pristine monoclinic HfO2(-111), recoil ejection of Hf from the surface, kick 25° from the outward normal at a random open azimuth to the Hf atom, which has 6 Hf-O bonds to the surface and lies 0.91 Å below the highest atom, 1.31 nm² cell at 0 K, one trajectory after a recoil of 28.91 eV, the departing fragment being the kicked atoms with any ligands that hung on them, less any that have broken away; r2SCAN molecular dynamics (remark: may be off, as the trajectory didn't conserve energy well); upward displacement of the departing fragment at t = 11.1 fs 0.55 Å; upward displacement of the departing fragment at t = 21.53 fs 1.04 Å; upward displacement of the departing fragment at t = 32.93 fs 1.54 Å; upward displacement of the departing fragment at t = 44.68 fs 2.01 Å; upward displacement of the departing fragment at t = 59.83 fs 2.57 Å; upward displacement of the departing fragment at t = 74.12 fs 3.02 Å